Calculated properties

We ran harmonic transition-state theory on r2SCAN+rVV10//rev-vdW-DF2 on Si(CH3)3(OH)* → Si(CH3)2(OH)* + CH3* on W(110) (remark: the same calculation in rev-vdW-DF2 missed its lab check on barriers) and found that its log10(kf/s⁻¹) at 200 °C is 3.8, its log10(kf/s⁻¹) at 300 °C is 5.1, its log10(kf/s⁻¹) at 400 °C is 6.1, its log10 of the backward rate constant in site⁻¹ s⁻¹ at 300 °C and unit coverages is -5.1 and its log₁₀ of the surface reaction probability per collision from the gas phase at 300 °C is -1.4.
We ran r²SCAN on a defect pair of substitutional tungsten on the hafnium site and substitutional zirconium on the hafnium site in monoclinic HfO2 (space group No. 14) (charge +2, atom: W with 7 O at 1.87 to 2.19 Å, part of the defect) and found that its net Bader charge on W in the ground state is 3.05 e.
We ran r2SCAN+rVV10 on Pca2₁ ZrO2 with 12.5% Al on cation sites, compensated by vacancies on 3.12% of O sites (+2% biaxial strain relative to the polar phase's (111) plane, lowest-energy orientation for this phase, one Zr28Al4O62 SQS cell) (remark: the best-oriented polar phase is strongly distorted) and found that its effective CN of Al is 5.0, its mean interatomic distance from Al to its bonded neighbors is 1.889 Å, its effective CN of Zr is 6.2, its mean interatomic distance from Zr to its bonded neighbors is 2.133 Å, its effective CN of O is 3.0 and its mean interatomic distance from O to its bonded neighbors is 2.093 Å.
We ran RPBE on a single N adatom on Rh(110) (remark: the same calculation in r2SCAN+rVV10 missed its lab check on barriers) and found that its activation energy for adatom hopping along the easiest direction is 0.700 eV.
When substitutional nitrogen on the oxygen site in hexagonal La2O3 (M_tot = 0 μ_B at q = +1, M_tot = 1 μ_B at q = 0, metastable state at q = +1) is calculated with DD-r2SCAN (remark: one charge is never the lowest (negative U); a lower electronic state was found; one vibration describes it poorly; such values missed their lab check), the Huang–Rhys factor S for relaxation in charge state +1 from the geometry of charge state 0 is 48, the effective mode energy in charge state +1, one-dimensional +1/0 configuration coordinate is 48 meV, the Huang–Rhys factor S for relaxation in charge state 0 from the geometry of charge state +1 is 120 and the effective mode energy in charge state 0, one-dimensional +1/0 configuration coordinate is 32 meV.
We ran B3LYP-D4/C-PCM on H3PO4 attack on a Ga(OH)2(H2O)-PH2 cluster representing GaP with Ga–P bond rupture in aqueous medium (without additional explicit water molecules, etchant 1 mol L⁻¹, route in which the metal binds the incoming group first) (remark: this method missed its lab check; the metal has fewer neighbors than in many solids, so may react far more easily than its film; the metal may hold too few waters; ωB97M-V's barriers on metals are below measured ones) and found that its increase in Gibbs energy at 25 °C across the pair of points setting the barrier in ωB97M-V is 58.3 kJ mol⁻¹.
We ran TASK on r2SCAN geometries on substitutionally I-doped w-CdS (P6₃mc), I_S at 1.39% site fraction of the S sublattice, 2.8×10²⁰ cm⁻³ (without spin-orbit coupling, r2SCAN+rVV10 cell size and shape kept as before doping, periodically spaced neutral dopants) (remark: not checked against measurements) and found that its M_rms·V_cell for dopant scattering of electrons (q = 0.31 Å⁻¹, states 0.46 eV from Ec) is 160 eV Å³.
When an In atom (bonded to 6 O; 1.81 Å from the defect) at an O vacancy (charge +2; the missing O was bonded to 2 In and 2 Ga; nearest metals In at 1.8 Å, Ga at 2.1 Å, In at 2.2 Å, Ga at 2.6 Å and Ga at 3.4 Å) in a-In-Ga-O (cation ratio In:Ga = 2:1) is calculated with r²SCAN (remark: not checked against measurements; a learned potential made the glass; includes a lasting rearrangement of the glass; without the cell's charged background, about 0.2 eV higher per unit of positive charge; with the core hole its sign may differ), the initial-state In 1s binding energy relative to the average for indium in the defect-free film is -0.18 eV and the initial-state indium 1s core-electron binding energy minus that of the same atom without the defect is -0.08 eV.